crystal & case & functional & remark & result \\
\hline
boron-doped Si$_3$Ge (P-4m2) containing 3.8×10²⁰ cm⁻³ of substitutional B_Ge (3.12% of that sublattice) & ordered alloy supercell, periodic charge-neutral doping, pristine r2SCAN lattice constants, SOC not included & LAK on r²SCAN geometries & not checked against measurements & VBM position above E$_F$ in the charged, jellium-compensated undoped cell with the same hole count 0.182 eV \\
dehydrated a-SiO$_2$ (1.4 free OH nm⁻², strained and exposed Si) & butanethiol adsorbed, supercell area 1.45 nm², p$_{gas}$ = 10 Pa & transition-state theory on HSE06-D3(BJ)//r²SCAN+rVV10 & not checked against measurements; one patch of a glass that a learned potential made; the slab has a lower form & log10 of the equilibrium fractional coverage by the intact molecule at 250 °C, ignoring reactions -2.8 \\